DFT results

amorphous InGaZnO₄ with 6.9 OH/nm², reaction O-H* + Ru(EtCp)2 → O-Ru(EtCp)* + EtCpH (Ru(EtCp)2 = bis(ethylcyclopentadienyl)ruthenium), 1.16 nm² supercell, gas pressure 10 Pa
functional: transition-state theory on rev-vdW-DF2//r²SCAN+rVV10
remark: this method missed its lab check on sticking probabilities; crowded by its periodic images; one patch of a glass that a learned potential made; the slab has a lower form
log10 of the net rate per site in s⁻¹, ignoring competing reactions (150 °C): -16.2
log10 of the net rate per site in s⁻¹, ignoring competing reactions (250 °C): -12.3
log10 of the net rate per site in s⁻¹, ignoring competing reactions (350 °C): -9.6
log10 of the net rate per site in s⁻¹, ignoring competing reactions (450 °C): -7.7

α-quartz SiO₂, nitrogen-tin pair (N_{O}–Sn_{Si}), charge 0, spin 1/2, about C1 symmetry, nucleus: Sn with 3 O at 1.91 to 1.92 Å and 1 N at 1.99 Å, part of the defect, 1.99 Å from the atom with the most spin
functional: r²SCAN on HSE06 geometries
remark: the isotropic part lacks core polarization
isotropic ¹¹⁹Sn hyperfine coupling a: 557 MHz
axial ¹¹⁹Sn hyperfine coupling b (A∥ = a + 2b): -13.7 MHz

Rh monomer on bare GaAs(110)
functional: transition-state theory on PBEsol with r²SCAN+rVV10's prefactor
remark: the same calculation in r2SCAN+rVV10 missed its lab check on barriers; it lies within the top layers, so is no ordinary adatom
rate per path of hopping in the second easiest direction (25 °C): 1.3e-24 s⁻¹
rate per path of hopping in the second easiest direction (100 °C): 2.4e-17 s⁻¹
rate per path of hopping in the second easiest direction (250 °C): 4.6e-09 s⁻¹
rate per path of hopping in the second easiest direction (400 °C): 0.00018 s⁻¹

reaction [TeCl₂(OH)₂(H₂O)] + Cl⁻ + H⁺ ⇌ [TeCl₃(OH)(H₂O)] + H₂O in aqueous solution
functional: ωB97M-V/C-PCM//B3LYP-D4 with no outer waters and a literature proton hydration energy
remark: not checked against measurements, and ωB97M-V/SMD's mean absolute error on binding constants is 8.1 log units
log10 of the equilibrium constant at 25 °C: -3.5